a-Al$_{2}$O$_{3}$, reaction Al-O + H2 → Al-H + H-O of one molecule with one Al-O bond, at one 1.83 Å bond picked as typical, with the attacked Al bonded to 5 O, and the leaving O to 3 Al at angles of 98° and 107° to the bond; transition-state theory on r2SCAN+rVV10 (remark: not checked against measurements; a learned potential made the glass; the search is unsure in glasses with a metal; includes the molecule's move from another atom, where it may react more easily; no tunnelling or back reaction); log10 rate coefficient (s⁻¹, molecule already at the bond, 400 °C): 2.4; log10 rate coefficient (s⁻¹, molecule already at the bond, 900 °C): 7.0
the reaction SiBrI* → SiBr* + I* on Si-terminated hexagonal MoSi2(10-11); harmonic transition-state theory on RPBE//rev-vdW-DF2 (remark: the surface itself rearranges; the saddle has no imaginary mode on a rigid slab; the barrier may be too low, as DFT didn't follow the whole path); decadic logarithm of the forward rate coefficient in s⁻¹ at 200 °C: 10.3; decadic logarithm of the forward rate coefficient in s⁻¹ at 300 °C: 10.7; decadic logarithm of the forward rate coefficient in s⁻¹ at 400 °C: 11.0; log10(k$_{rev}$/s⁻¹) at 300 °C, per site at unit coverages: 5.7
reaction 1/2 [RhCl(PF3)2]2(g) → Rh(s) + 2 PF3(g) + 1/2 Cl2(g); ωB97M-V with measured sublimation enthalpies (remark: this method missed its lab check); enthalpy change of the reaction at 298 K: 1.54 eV
CHCHC(O)CHCCHC* fragmentation step giving CCHCCHCO* + C$_{2}$H$_{2}$* on an Ni(111) slab; r2SCAN+rVV10//rev-vdW-DF2 (remark: not checked against measurements); energy change of the surface reaction, each species adsorbed on its own: -0.30 eV
amorphous InGaZnO4 of low density (5.53 g/cm³), O atom (bonded to 2 In, 1 Ga and 1 Zn at 1.83 to 2.59 Å), defect-free, quenched sample 7; LAK on r2SCAN geometries (remark: such values missed their lab check; a learned potential made the glass; the sign means little, as η is near 1); nuclear quadrupole coupling constant C_Q of ¹⁷O: -3.77 MHz
a-HfO$_{2}$ with an OH site density of 6.7 sites/nm², reaction O-[C3H9Si]* + HfCp2Cl2 → O-Hf(C5H5)2Cl* + [C3H9Si]Cl (HfCp2Cl2 = dichlorobis(cyclopentadienyl)hafnium) at a full inhibitor layer of (dimethylamino)trimethylsilane (bound by SiMe3(NMe2) + H* → SiC3H9* + C2H7N; 2.5 per nm²), 1.19 nm² cell; HSE06-D3(BJ)//r2SCAN+rVV10 (remark: not checked against measurements; a higher saddle may lie on the way; an unconfirmed saddle; one patch of a glass that a learned potential made); energy of the transition state with respect to the separated reactants: 2.53 eV; ΔE‡ (from the adsorbed state): 3.48 eV
AlN in the NaCl (B1) structure containing 16.7% magnesium and 16.7% titanium on the metal sites, stress-free, one quasi-random Al32Mg8Ti8N48 cell; r2SCAN+rVV10 (remark: not checked against measurements); a lattice parameter: 4.117 Å
IrF$_{6}$* + B* → IrF$_{5}$* + BF* on Ir(111); rev-vdW-DF2 (remark: this method missed its lab check; the saddle is only one stage's, and another may be higher; DFT didn't follow the whole path); barrier height from the separately adsorbed reactants: 0.41 eV
Al in fcc Cu (at the Σ7 (321)[-111] STGB), substituting for Cu, 4.18 solute atoms per nm²; r2SCAN + Landauer transport (remark: this method missed its lab check on pure metals' clean boundaries; may not be converged); solute contribution to the specific grain boundary resistance: 0.045 fΩ m²; specific resistance: 0.202 fΩ m²; mean probability of electron backscattering at the interface: 18.7 %; Landauer G/A: 0.9295 ×10¹⁵ S/m²
adsorbed SiH$_{3}$CH$_{3}$ on W(110); optB88-vdW//rev-vdW-DF2 (remark: the same calculation in rev-vdW-DF2 missed its lab check on binding energies); harmonic free energy of adsorption at 10 Pa and 200 °C: -1.44 eV; harmonic free energy of adsorption at 10 Pa and 300 °C: -1.19 eV; harmonic free energy of adsorption at 10 Pa and 400 °C: -0.94 eV
two-atom system of uncharged S and Cu in free space, lowest electronic state found, positive if the Cu end is positive; scalar-relativistic r2SCAN; μ(R = 0.5 Å): -0.98 D; μ(R = 0.6 Å): 2.32 D; μ(R = 0.7 Å): 1.20 D; μ(R = 0.8 Å): 1.00 D; μ(R = 0.9 Å): 1.23 D; μ(R = 1 Å): 1.62 D
bare RuAl(110), N atom (in C2H6N; bonded to 2 C, and to Al and Ru of the surface) of reacted Sn(NMe2)4 (split into C6H18N3Sn (on Al and Ru) and C2H6N (on Al and Ru)), coverage 1.00 per nm²; r2SCAN ΔSCF on r2SCAN+rVV10 geometries (remark: its lab check passed, but had no case like this; other products may be lower); N 1s XPS peak position on a Fermi-referenced binding-energy scale calibrated with one measured line: 398.18 eV
thiophene adsorbed on bare Ru(0001), coverage 0.99 per nm², intact; vdW-DF2 (remark: at best metastable, as a reacted form is lower in r2SCAN+rVV10); minimum S-Ru distance between adsorbate S and surface Ru: 2.45 Å
the gas-phase dissociation AsMe2(NHMe) → AsMe2 + NHMe; CCSD(T)//ωB97X-D3(BJ) (remark: not checked against measurements); bond dissociation energy (BDE) at 0 K: 2.72 eV
freestanding anatase (I41/amd) TiO$_{2}$ (001) slab with 6 cation layers, at -2% biaxial strain, bare; one-shot HSE06 on r2SCAN+rVV10 orbitals and geometries (remark: not checked against measurements; one-shot gaps come out too wide in this compound; the k-mesh can miss a band edge); depth of the bulk conduction band minimum below the mean vacuum level of the two faces: 3.82 eV
non-crystalline sp² BN, reaction B-N + H2 → B-H + H-N of one molecule with one B-N bond, mean over 3 typical bonds; r2SCAN on r2SCAN+rVV10 geometries (remark: barely checked against measurements; the glass is a bond-switching model; probably about 0.2 eV too low, to judge by coupled cluster on molecules; at some sites the attacked bond doesn't fully break); ΔE‡ (relative to the separated gas molecule and glass): 2.04 eV; activation energy relative to the molecule's lowest-energy state next to the bond: 1.58 eV
ZrO$_{2}$, tetragonal, S.G. P42/nmc, cation sites 3.12% Mg and 3.12% Mo, stress-free, one quasi-random Zr30MgMoO64 cell; DFT-LDA (remark: the same calculation in r2SCAN+rVV10 missed its lab check); mean static relative permittivity at constant strain: 38.9; smallest principal static relative permittivity, strain-clamped: 22.0; intermediate principal static dielectric constant (strain-clamped): 46.7; largest eigenvalue of the static dielectric tensor at fixed strain: 48.0
Si$_{36}$N$_{22}$C$_{28}$H$_{54}$ model of a-SiCN:H at 39 at% H, reaction Si-C + HF → Si-F + H-C of one molecule with one Si-C bond, at one 1.92 Å bond picked for a low transition state, with the attacked Si bonded to 2 N and 2 C, and the leaving C to 1 H and 3 Si at angles of 93°, 102° and 146° to the bond; transition-state theory on r2SCAN+rVV10 (remark: not checked against measurements; the glass is a bond-switching model; no tunnelling or back reaction); log10 of the frequency factor in s⁻¹ at 25 °C, zero-point term included: 13.8; log10 rate coefficient (s⁻¹, molecule already at the bond, 400 °C): 8.6; log10 of the reaction rate per bond in s⁻¹ at 400 °C, in equilibrium with the gas at 1 bar: 4.8; log10 of the frequency factor in s⁻¹ at 400 °C, zero-point term included: 12.8; log10 rate coefficient (s⁻¹, molecule already at the bond, 900 °C): 10.1; log10 of the reaction rate per bond in s⁻¹ at 900 °C, in equilibrium with the gas at 1 bar: 5.3
gaseous OsMe3, name: trimethylosmium; PBE0-D3(BJ)//ωB97X-D3(BJ) (remark: not checked against measurements); vertical IE: 7.15 eV; adiabatic IP: 7.06 eV; EA_vert: 0.61 eV; adiabatic electron affinity (AEA): 0.69 eV; vertical electron detachment energy of the anion: 0.67 eV
wurtzite ZnS, stress-free; HSE (remark: not checked against measurements); electromechanical coupling coefficient k_t²: 0.2 %
amorphous Ga$_{2}$O$_{3}$, Ga atom (bonded to 5 O at 1.87 to 2.09 Å), defect-free, quenched sample 1; r²SCAN (remark: such values missed their lab check; a learned potential made the glass); ⁷¹Ga QCC (C_Q): -15.3 MHz; EFG asymmetry parameter η: 0.52
KBi2 (space group Fd-3m), r2SCAN structure; PBEsol + Boltzmann transport with a constant mean free path (remark: the same calculation in r2SCAN missed its lab check; without dispersion, so weakly bound layers or chains may lie too far apart); n$_{H}$(295 K) from the magnitude of the mean Hall coefficient: 8.58 ×10²² cm⁻³; μ$_{H}$/λ at 295 K (mean free path λ in nm): 0.494 cm² V⁻¹ s⁻¹
parallel bilayer of boron phosphide on MoS2 in AbA Ca stacking, sites lettered from the bottom, anions in capitals, strained to a common lattice; HSE06 on r2SCAN+rVV10 geometries (remark: not checked against measurements); VBM at K relative to the vacuum level above: -5.439 eV; layer-projected weight of the valence band maximum (VBM) on layer 1 from the bottom: 4 %; layer-projected weight of the valence band maximum (VBM) on layer 2 from the bottom: 96 %; K-valley conduction band edge E$_{c}$ relative to the vacuum level on the upper side: -4.157 eV; layer-resolved CBM weight (layer 1, numbered bottom to top): 100 %; layer-resolved CBM weight (layer 2, numbered bottom to top): 0.00 %
TiC (space group Fm-3m, No. 225), B$_{i}$ diffusion, at the highest saddle for diffusion in three dimensions, B next to 2 C; r²SCAN; q$_{Bader}$(B): 1.24 e; boron atomic volume V from Bader partitioning: 3.7 Å³
graphite(0001) slab, one impact of a neutral 30 eV Ar atom, incident along the normal, aimed at a point 0.1 Å from the middle of the widest gap between the top atoms, on a line that passes 1.32 Å from C at the top and 1.36 Å from C at the top, slab at 0 K, depths below the host's highest atom, negative above it; r2SCAN molecular dynamics (remark: one trajectory, not a mean); E$_{k}$(slab) after 1.1 fs: 0.00 eV; E$_{k}$(slab) after 6.5 fs: 0.00 eV; E$_{k}$(slab) after 12 fs: 0.08 eV; E$_{k}$(slab) after 18.4 fs: 2.05 eV; E$_{k}$(slab) after 20 fs: 3.37 eV; E$_{k}$(slab) after 43.9 fs: 9.49 eV
S on the Ni site at the Σ3 (111)[1-10] symmetric tilt grain boundary of CsCl-type NiAl, 7.04 solute atoms per nm²; r2SCAN + Landauer transport (remark: this method missed its lab check on pure metals' clean boundaries; the solute changed the boundary's structure; the solute may have parted the grains; may not be converged); solute contribution to the specific grain boundary resistance: 4.95 fΩ m²; specific resistance: 5.65 fΩ m²; mean probability of electron backscattering at the interface: 85.9 %; Landauer G/A: 0.1521 ×10¹⁵ S/m²
amorphous Si3N4 with 4.3 NH2 and 4.3 NH per nm², carrying the product of Mo(C6H6)2 → Mo(C6H6)* + C6H6, reaction Mo(C6H6)* + H2 → MoH(C6H6)* + H* (with that H on an atom that held the fragment, with further changes of bonds), 1.16 nm² cell, gas at 10 Pa; transition-state theory on optB88-vdW//r2SCAN+rVV10 (remark: not checked against measurements; a lower path may exist; includes a rearrangement of the surface; its edge-sharing tetrahedra may be unusually reactive; one patch of a glass that a learned potential made; the adsorbed molecule has a nearly broken bond; the precursor's own reaction is doubtful; the slab has a lower form); Arrhenius activation energy for reaction from the adsorbed state (250 °C): 1.30 eV; log10(k/s⁻¹) from the adsorbed state at 250 °C: 0.5; log10 of the gross forward rate per site in s⁻¹ at 250 °C, not corrected for the reverse reaction: -9.5
reaction of [SiO$_{2}$F(OH)]²⁻ with HF in water to give [SiO$_{2}$F$_{2}$]²⁻ and H$_{2}$O; ωB97M-V/SMD//B3LYP-D4 with 12 explicit outer waters (remark: not checked against measurements, and ωB97M-V/SMD's mean absolute error on binding constants is 1.8 log units); logarithm of the equilibrium constant (log_10 K) at 25 °C: 6.0; standard reaction Gibbs energy at 25 °C: -34.3 kJ/mol
gas-phase dissociative ionization e⁻ + SeH(OtBu) → Se(OtBu) + H⁺ + 2 e⁻; CCSD(T)//ωB97X-D3(BJ) (remark: not checked against measurements); thermochemical threshold at 0 K: 16.54 eV
Zr(NEtMe)4 adsorbed on Si(100)-(2×1), with one Cl on each dimer atom, coverage 0.42 per nm², intact; rev-vdW-DF2//r2SCAN+rVV10 (remark: not checked against measurements; the gap nearly closes, so it's sensitive to the cell and method); adsorption energy (negative if bound): -0.59 eV
bare NiSi(010), in the setting Pnma, whose b is the shortest axis, Sn atom (in Cl2Sn; bonded to 2 Cl, and to Si of the surface) of reacted SnCl4 (split into Cl2Sn (on Ni and Si) and 2 × Cl (on Si)), coverage 0.89 per nm²; r2SCAN+rVV10 (remark: the thin slab distorts; the surface is metastable, as it has a lower form; other products may be lower); minimum Sn–Cl bond length: 2.60 Å; largest bonded Sn–Cl distance: 2.68 Å; adsorbate–surface Sn–Si bond length: 2.68 Å; height above the topmost non-hydrogen atom of the adsorbate-free surface: 2.7 Å
5-layer stack of WSe2 in AbA BaB CbC BaB AbA stacking, sites lettered from the bottom, anions in capitals; r2SCAN+rVV10 (remark: not checked against measurements); E$_{VBM}$(Γ) − E$_{vac}$ (top side): -5.084 eV; layer-projected weight of the valence band maximum (VBM) on layer 1 from the bottom: 6 %; layer-projected weight of the valence band maximum (VBM) on layer 2 from the bottom: 27 %; layer-projected weight of the valence band maximum (VBM) on layer 3 from the bottom: 33 %; layer-projected weight of the valence band maximum (VBM) on layer 4 from the bottom: 27 %; layer-projected weight of the valence band maximum (VBM) on layer 5 from the bottom: 6 %